With DFT-r2SCAN, we obtain for glide by [100] on the (001) slip plane of cobalt disilicide in Fm-3m (1.30 Å between the planes across the cut, both in-plane directions elongated by 2%) (remark: not checked against measurements) an unstable stacking-fault energy, relaxed only along the normal of 1954 mJ/m², a normalized displacement at the GSFE curve maximum, with atoms relaxed only normal to the fault plane of 0.25 and a maximum restoring stress, relaxation along the plane normal only of 22.20 GPa.

Calculations on glide on (0001) with slip vector 1/3[-1100] in carborundum in P63mc (polytype 4H, slip plane belonging to the glide set) with HSE06 on r2SCAN geometries (remark: not checked against measurements) yield an unstable stacking-fault energy, relaxed only along the normal of 3187 mJ/m² and a generalized stacking fault energy (GSFE) at the end of the slip path, relaxed only normal to the fault plane of 16.5 mJ/m².

With RPBE on r2SCAN geometries, we obtain for glide on (01-10) with slip vector 1/3[2-1-10] in Ti2AlN in P63/mmc (d = 0.86 Å between the atomic planes on either side of the cut) (remark: not checked against measurements) an unstable stacking-fault energy, relaxed only along the normal of 2753 mJ/m².

Calculations on glide on (111) with slip vector 1/6[11-2] in palladium in Fm-3m (ε⊥ = +3% (tension positive), energies as enthalpies at the resulting constant normal stress) with RPBE on r2SCAN geometries (remark: not checked against measurements) yield an unstable stacking-fault energy, relaxed only along the normal of 136 mJ/m² and a generalized stacking fault energy (GSFE) at the end of the slip path, relaxed only normal to the fault plane of 94.5 mJ/m².